zinc blende GaP, Ta_Ga defect, lowest-energy structure taken separately for each charge by HSE06 (remark: the spin is unsure; a charge isn't stable at this strain; not checked against measurements) → transition level above the valence band top at +2% biaxial strain in the (001) plane in the most favourable orientation (0/-1) 1.995 eV